Calculated properties

At the DFT-r2SCAN level, the point defect Cr_i in alpha-trisilicon tetranitride (space group P31c) (remark: a lower state may be missing) shows an unpaired-electron count n_unp at a net charge of +3 of 3, an unpaired-electron count n_unp at a net charge of +2 of 4, an unpaired-electron count n_unp at a net charge of +1 of 5, an unpaired-electron count n_unp at a net charge of -1 of 5, an unpaired-electron count n_unp at a net charge of -3 of 3 and a Cr site-projected magnetic moment inside the PAW augmentation sphere, defect charge +3 of 2.74 μB. At the optB88-vdW//rev-vdW-DF2 level, CuCl* + H* → Cu* + HCl* on Cu(111) (remark: the same calculation in rev-vdW-DF2 missed its lab check; only an estimate, as no saddle converged) shows an energy barrier measured from the isolated adsorbed reactants of 1.15 eV. At the r²SCAN-D4//PBE0-D3(BJ) level, the gas-phase reaction B(nPr)3 → B(nPr)2 + nPr (remark: not checked against measurements) shows a bond dissociation energy at 298 K (as an enthalpy) of 377.4 kJ mol⁻¹. According to DD-RSH-CAM, the point defect Fe_i in zinc-blende GeSi (remark: a lower state may be missing; this method missed its lab check) has a lowest value of q among the stable charge states of 0.00 e. At the DFT-r2SCAN level, a nearest-neighbor H_i–O_i pair in diamond cubic elemental silicon (charge -1, Cs symmetry, local vibrational mode: the 3rd highest of 5, a bend or wag of H across its bond to Si) (remark: less sure, as it changed much in a smaller cell) shows a harmonic frequency ω of 823 cm^-1 and an ω_harm (defect H → D) of 593 cm^-1. According to r²SCAN+rVV10, a surface O atom (bonded to In, and to C and Al of the adsorbate; 0.7 Å above the adsorbate-free surface's top heavy atom) beside reacted AlMe2Cl (split into CH3AlCl (on O) and CH3 (on O)) on bare non-crystalline InGaZnO4 (surface coverage 0.86 nm⁻²) (remark: one small patch, and a learned potential made the glass; other products may be lower) has a bond length d(O-In) of 2.16 angstrom, a d(O–C_ads) of 1.43 angstrom and a d(O–Al_ads) of 1.82 angstrom. At the r²SCAN+rVV10 level, HfCl4 bound to hydroxylated monoclinic HfO2(001), areal density of bridging OH 7.6/nm² (0.95 intact molecules per nm²) (remark: partly dissociated, with a bond stretched by over 18%) shows a closest bonding distance of adsorbate Cl to surface Hf of 2.62 angstrom, a closest bonding distance of adsorbate Hf to surface O of 2.05 angstrom, a length of the shortest O-H···Cl H-bond, measured from the surface H atom to the acceptor of 2.45 angstrom and a maximum adsorption-induced Hf–Cl bond length change of 0.433 angstrom. According to rev-vdW-DF2, the dissociation of adsorbed CH3C(CH2)(CH3)NH2 into adsorbed CH3C(CH)(CH3)NH2 and H on Rh(111) (remark: not checked against measurements) has a reaction energy at infinite separation of the adsorbed species of -0.26 eV. According to rev-vdW-DF2, H2 adsorbed on the (010) surface of NiSi with mixed Ni/Si termination (lattice parameters b < a < c) has a change in zero-point energy upon adsorption of 0.12 eV, a net charge of the adsorbed species by Bader analysis of -0.03 e, a work-function difference between the surface with and without the adsorbate, one adsorbate per 1.16 nm² of -0.18 eV and a highest unscaled harmonic adsorbate frequency ω_max of 3265 cm^-1. At the DFT-r2SCAN level, an O atom (bonded to 2 In, 1 Ga and 1 Zn at 1.86 to 2.26 Å) in amorphous indium gallium zinc oxide with an atomic ratio of In:Ga:Zn = 1:2:1 (defect-free, melt-quenched sample 2) (remark: such values missed their lab check; a learned potential made the glass) shows a ¹⁷O C_Q of 3.06 MHz and an electric-field-gradient (EFG) asymmetry η of 0.65. According to DFT-PBEsol, wurtzite GaN doped with 16.7% Nd on the cation sites (σ = 0, single SQS configuration, Ga40Nd8N48) (remark: not checked against measurements) has an open-circuit longitudinal sound velocity along the c axis of 6.64 km/s. At the DD-PBE0 on HSE06 geometries level, the point defect Al_Si in 4H-carborundum (4H polytype, charge 0, spin 1/2, on the hexagonal site of Si, about C1 symmetry, nucleus: C with 4 Si at 1.88 to 1.90 Å, 3.01 Å from the atom with the most spin) (remark: the cell is far too small for this state; sensitive to the k-mesh) shows an atomic spin population (Voronoi partitioning) of 0.049 electrons. At the HSE06 on r²SCAN geometries level, an O atom (bonded to 3 Zn; 3.72 Å from the defect) at interstitial H (charge -1; as a hydroxyl; nearest metals Zn at 2.4 Å, Zn at 2.4 Å, In at 2.5 Å, In at 2.6 Å and Zn at 3.4 Å) in amorphous In-Zn mixed oxide with a molar In-to-Zn ratio of 1:3 (remark: such values missed their lab check; a learned potential made the glass; it may ionize in a larger cell; metals trap two of the electrons, and in HSE06 such forms are almost never as stable as charge +1; the sign means little, as η is near 1) shows a ¹⁷O C_Q of 3.34 MHz. According to transition-state theory on HSE06-D3(BJ)//r²SCAN+rVV10, bis(ethylcyclopentadienyl)ruthenium adsorbed on a full inhibitor layer of bis(dimethylamino)dimethylsilane (bound by SiMe2(NMe2)2 + H* → SiC4H12N* + C2H7N; 2.1 per nm²) on OH-terminated amorphous SiO2 (4.1 OH nm⁻²) (cell footprint 1.45 nm²) (remark: not checked against measurements; one patch of a glass that a learned potential made; the slab has a lower form; with estimated vibrations) has an Arrhenius activation energy of molecular desorption at 250 °C of 0.75 eV, a base-10 logarithm of the rate constant for desorption of the intact molecule in s⁻¹ at 150 °C of 9.3, a base-10 logarithm of the rate constant for desorption of the intact molecule in s⁻¹ at 250 °C of 11.1 and a base-10 logarithm of the rate constant for desorption of the intact molecule in s⁻¹ at 350 °C of 12.2. According to r²SCAN+rVV10, a free-standing (101) film of 2 cation layers cut from rutile (P42/mnm) TiO2 (bare) (remark: not checked against measurements; the k-mesh can miss a band edge) has a mean electron affinity χ of the two faces, referenced to the bulk conduction band minimum of 4.34 eV. According to rev-vdW-DF2, AsH3 on bare CoSi2(111) terminated by a Si-Co-Si trilayer (0.91 intact molecules per nm²) has a closest bonding distance of adsorbate As to surface Co of 2.31 angstrom. At the r²SCAN ΔSCF level, a Zn atom (neighbours O at 1.89, 1.91 and 1.97 Å; nearest metal In at 2.92 Å; 2.59 Å from the defect) at an O vacancy (charge +2; the missing O was bonded to 1 In and 3 Zn; nearest metals Zn at 2.2 Å, Zn at 2.6 Å, In at 2.7 Å, Zn at 2.7 Å and Zn at 3.3 Å) in amorphous indium gallium zinc oxide with an atomic ratio of In:Ga:Zn = 3:1:1 (remark: not checked against measurements; a learned potential made the glass; without the cell's charged background, about 0.2 eV higher per unit of positive charge) shows a Zn 2p binding energy relative to the average for zinc in the defect-free film of 0.99 eV. According to ωB97M-V//ωB97X-D3(BJ), gaseous pyridazine (remark: more diffuse functions might bind the anion more; the ion is at best metastable; a dipole-bound anion wouldn't show in this basis) has an adiabatic electron affinity (EA_a) of -0.07 eV. According to r²SCAN+rVV10//rev-vdW-DF2, an adlayer of atomic H on Ni-terminated δ-Ni2Si(100) (axes b < a < c) (1.05 nm² cell) (remark: not checked against measurements; the surface itself rearranges; at best metastable in rev-vdW-DF2) has an adsorbate formation energy averaged over the layer, 23.9 nm⁻², with the chemical potential set by H2(g) of 0.05 eV. According to a collision-limit estimate on PBE0-D3(BJ) with Lindemann falloff, the gas-phase reaction WH2Cp2 → WCp2 + H2 (remark: not checked against measurements; the products need a change of spin) has a log k upper limit (base 10, k in s⁻¹) at 300 °C and 100 Pa N2 of 2.5. According to DFT-PBEsol, polar orthorhombic Hf0.5Zr0.5O2 (Pca2₁) with N on 9.38% of anion sites, charge-compensated by vacancies on 4.69% of O sites (σ = 0, single SQS configuration, Hf16Zr16O55N6) (remark: not checked against measurements; a more distorted form of the stress-free polar phase is lower) has an orientationally averaged ε∞ of 5.63. At the vdW-DF2 level, trimethyl(pyrrolidino)silane adsorbed on bare W(110) (coverage 0.88 per nm², intact) (remark: the same calculation in r2SCAN+rVV10 missed its lab check) shows an adsorption energy E_ads (negative = exothermic) of -0.70 eV. According to ωB97M-V//ωB97X-D3(BJ), gaseous Ru(PF3)4 (name: tetrakis(trifluorophosphine)ruthenium) has a ground-state multiplicity of 1. According to rev-vdW-DF2//r²SCAN+rVV10, the reaction Ru(EtCp)2 → C14H17Ru* + H* (by C-H scission; Ru(EtCp)2 = bis(ethylcyclopentadienyl)ruthenium) at a full inhibitor layer of C6H6 (bound by C6H6 → C6H6*; 2.5 per nm²), less one molecule per cell, on bare Ru(0001) (1.57 nm² cell) (remark: not checked against measurements; the inhibitors move aside, over an unknown barrier) has a ΔE‡ relative to the separated reactants of 0.28 eV, an activation energy Ea referenced to the adsorbed state of 1.05 eV, a change in transition-state energy on inhibition, inhibited minus uninhibited, most favourable site on each surface of 2.12 eV and a ΔE_rxn (separated reactants → adsorbed products) of -1.09 eV. According to rev-vdW-DF2//r²SCAN+rVV10, the reaction Ru(tmm)(CO)3 → Ru(tmm)(CO)2* + CO* (Ru(tmm)(CO)3 = tricarbonyl(trimethylenemethane)ruthenium) at a full inhibitor layer of benzotriazole (bound by benzotriazole → C6H4N3* + ½ H2; 5.0 per nm²), less one molecule per cell, on TiN(100) (clean surface) (cell footprint 1.78 nm²) (remark: not checked against measurements) has a ΔE_rxn (separated reactants → adsorbed products) of 1.87 eV. According to PBE0-D3(BJ)//ωB97X-D3(BJ), the product complex of the gas-phase abstraction TaBr5 + SiCl3 → TaBr4 + SiBrCl3 (doublet) (remark: not checked against measurements; strong spin-orbit coupling is left out) has an enthalpy relative to the separated reactants at 298 K of -88.8 kJ mol⁻¹. According to r²SCAN+rVV10, wurtzite Al0.75Sc0.25N with Lu on 4.17% of the cation sites (stress-free, one quasi-random Al34Sc12Lu2N48 cell) (remark: this method missed its lab check) has an electronic dielectric constant in the basal plane of 4.90 and an εzz^∞ (z ∥ c) of 5.09. At the RPBE//rev-vdW-DF2 level, Co(CH2CHCH2)(CO)3 on Al/Co-terminated CoAl(110) with 6.3 preadsorbed CH3 per nm² (1.6 nm² of surface per periodic cell) (remark: the same calculation in rev-vdW-DF2 missed its lab check on clean surfaces; the program warned about an electronic state) shows an E_ads (negative if bound) of 0.33 eV. At the ωB97M-V//ωB97X-D3(BJ) level, the gas-phase dissociative electron attachment e⁻ + ZnCl(OPh) → ZnCl⁻ + OPh (remark: not checked against measurements) shows a 0 K thermochemical threshold energy of 0.72 eV. At the optB88-vdW//rev-vdW-DF2 level, CH3OH(ads) → CH2OH(ads) + H(ads) on Mo(110) at a F precoverage of 10.7 nm⁻² (1.12 nm² of surface per periodic cell) (remark: the same calculation in rev-vdW-DF2 missed its lab check on clean surfaces' barriers; the layer has a lower arrangement that the search missed; the barrier may be too high, as the path starts above the reactants' lowest state; counts from the reactant's rearranged layer; the top may be too high, as its layer is in a higher form than the reactant's) shows a transition-state energy relative to that on the clean surface, both referenced to the gas phase of 0.27 eV. According to DD-RSH-CAM, the point defect In_Si in sinoite (disilicon dinitride oxide) has a distance between In and its nearest neighbor O in the -1 charge state of 1.95 angstrom, a displacement of In from the lattice site in charge state -1 of 0.19 angstrom, a distance between In and its nearest neighbor N in the -3 charge state of 2.11 angstrom and a displacement of In from the lattice site in charge state -3 of 0.68 angstrom. At the ωB97M-V//ωB97X-D3(BJ) level, gaseous W(CO)4(NCMe)⁻ (anion of: (acetonitrile)tetracarbonyltungsten) shows a ground-state multiplicity of 2.